DFT results

We ran hybrid DFT (HSE06) on a Fe-on-Ni substitution in SrNi2F6 (No. 162) (1 out of 6) and found that its theoretical gap between filled and empty levels is 3.598 eV, its net spin moment of the cell is 14 μB and its largest spin moment on one atom is 3.632 μB.
We ran rSCAN on a neutral missing N atom (site 5 of 6) in ordered Sc0.625Al0.375N (No. 99) (32-atom supercell) and found that its theoretical gap between filled and empty levels is 0.000 eV.
When a neutral Cu interstitial in SrGeF6 (R-3) (32-atom cell) is calculated with DD-r2SCANH, the theoretical gap between filled and empty levels is 7.651 eV, the net spin moment of the cell is 1 μB and the largest spin moment on one atom is 0.786 μB.
When a Ge-on-In substitution (site 2 of 4) in ordered In0.75Ga0.25As (No. 38) (1 out of 12) is calculated with hybrid DFT (HSE06), the theoretical gap between filled and empty levels is 0.000 eV.